First-principles data

At the r²SCAN level, LaRhAl4 [Cmcm] shows a ρλ figure of merit along the worst transport axis of 43.8 ×10⁻¹⁶ Ω m².
At the r²SCAN level, tetragonal AgGa$_{14}$Mg [P4/mmm, No. 123] shows a ρλ figure of merit along the worst transport axis of 10.7 ×10⁻¹⁶ Ω m².
At the r²SCAN level, hexagonal Fe$_3$Sc$_2$Si [P6$_3$/mmc, No. 194] shows a ρλ figure of merit along the worst transport axis of 108 ×10⁻¹⁶ Ω m².
At the r²SCAN level, Zr2TaZn [P4/mmm] shows a ρλ figure of merit along the worst transport axis of 15.9 ×10⁻¹⁶ Ω m².
According to r²SCAN, ZrPdAl2 [P4/mmm] has a ρλ figure of merit along the worst transport axis of 16.3 ×10⁻¹⁶ Ω m².
At the r²SCAN level, tetragonal FeHf$_2$Zn [P4/mmm, No. 123] shows a ρλ figure of merit along the worst transport axis of 18.1 ×10⁻¹⁶ Ω m² and a current spin polarization of 29 %.
At the r²SCAN level, La2ZnGa3Al4 [P-4m2] shows a ρλ figure of merit along the worst transport axis of 22.6 ×10⁻¹⁶ Ω m².
According to r2SCAN+U, monoclinic Co$_3$Ni$_3$O$_{16}$Te$_2$ [Cm, No. 8] has a ρλ figure of merit along the worst transport axis of 240 ×10⁻¹⁶ Ω m² and a current spin polarization of 100 %.
According to r²SCAN, triclinic Ir$_5$Ni$_2$Ru$_2$ [P-1, No. 2] has a ρλ figure of merit along the worst transport axis of 9.24 ×10⁻¹⁶ Ω m².
At the r²SCAN level, tetragonal As$_4$Ca$_2$NiPt$_3$ [P-4m2, No. 115] shows a ρλ figure of merit along the worst transport axis of 27.1 ×10⁻¹⁶ Ω m².
At the r²SCAN level, orthorhombic MoNi$_6$V [Pmm2, No. 25] shows a ρλ figure of merit along the worst transport axis of 24.6 ×10⁻¹⁶ Ω m².
At the r²SCAN level, monoclinic Au$_2$La$_3$Sn$_4$ [C2/m, No. 12] shows a ρλ figure of merit along the worst transport axis of 34.3 ×10⁻¹⁶ Ω m².
According to r²SCAN, tetragonal MnNbRuTi [P4mm, No. 99] has a ρλ figure of merit along the worst transport axis of 22.9 ×10⁻¹⁶ Ω m².
At the r²SCAN level, LaNbIr2Al [I-4m2] shows a ρλ figure of merit along the worst transport axis of 15.9 ×10⁻¹⁶ Ω m².
According to r²SCAN, monoclinic Ga$_3$InMg [P2$_1$/c, No. 14] has a ρλ figure of merit along the worst transport axis of 26.5 ×10⁻¹⁶ Ω m².
At the r²SCAN level, TiCr3Ga2C2 [P3m1] shows a ρλ figure of merit along the worst transport axis of 884 ×10⁻¹⁶ Ω m².
According to r²SCAN, Ba2MgGa7 [P-4m2] has a ρλ figure of merit along the worst transport axis of 63.0 ×10⁻¹⁶ Ω m².
At the r2SCAN+rVV10 level, rhombohedral SSi$_3$Te$_4$Y$_8$ [R-3m, No. 166] shows a ρλ figure of merit along the worst transport axis of 37.2 ×10⁻¹⁶ Ω m².
At the r2SCAN+rVV10 level, Y6Bi3SbTe2 [C2/m] shows a ρλ figure of merit along the worst transport axis of 27.5 ×10⁻¹⁶ Ω m².
According to r²SCAN, orthorhombic Al$_2$La$_3$Sn$_3$ [Cmcm, No. 63] has a ρλ figure of merit along the worst transport axis of 96.9 ×10⁻¹⁶ Ω m² and a current spin polarization of -37 %.
At the r²SCAN level, tetragonal ordered W$_{0.75}$Mo$_{0.25}$ [P4/mmm, No. 123] shows a ρλ figure of merit along the worst transport axis of 8.32 ×10⁻¹⁶ Ω m².
At the r²SCAN level, tetragonal ordered Hf$_{0.5}$Zr$_{1.5}$Cu [P4mm, No. 99] shows a ρλ figure of merit along the worst transport axis of 32.0 ×10⁻¹⁶ Ω m².
According to r²SCAN, monoclinic MgSn$_5$ [C2/m, No. 12] has a ρλ figure of merit along the worst transport axis of 11.5 ×10⁻¹⁶ Ω m².
According to r²SCAN, orthorhombic Co$_3$Ni$_3$Ta$_2$ [Pmmm, No. 47] has a ρλ figure of merit along the worst transport axis of 25.6 ×10⁻¹⁶ Ω m² and a current spin polarization of -18 %.
According to r²SCAN, monoclinic La$_2$PdSi [P2$_1$/m, No. 11] has a ρλ figure of merit along the worst transport axis of 42.2 ×10⁻¹⁶ Ω m².
According to r²SCAN, tetragonal Au$_7$Ba$_2$Ge [P-4m2, No. 115] has a ρλ figure of merit along the worst transport axis of 78.4 ×10⁻¹⁶ Ω m².
At the r²SCAN level, Lu2FeAl4Ge2 [I4/mmm] shows a ρλ figure of merit along the worst transport axis of 28.4 ×10⁻¹⁶ Ω m².
At the r²SCAN level, tetragonal Ru$_5$Ti$_4$Zn [P4/mmm, No. 123] shows a ρλ figure of merit along the worst transport axis of 13.6 ×10⁻¹⁶ Ω m².
According to r²SCAN, orthorhombic Ga$_3$InSr [Cmcm, No. 63] has a ρλ figure of merit along the worst transport axis of 54.7 ×10⁻¹⁶ Ω m².
According to r²SCAN, tetragonal BiCa$_5$Ir$_2$ [I4/mcm, No. 140] has a ρλ figure of merit along the worst transport axis of 55.1 ×10⁻¹⁶ Ω m².
According to r²SCAN, orthorhombic CoPTa [Pnma, No. 62] has a ρλ figure of merit along the worst transport axis of 25.0 ×10⁻¹⁶ Ω m² and a current spin polarization of 43 %.
According to r²SCAN, monoclinic Au$_4$Ba$_7$O [C2/m, No. 12] has a ρλ figure of merit along the worst transport axis of 43.0 ×10⁻¹⁶ Ω m².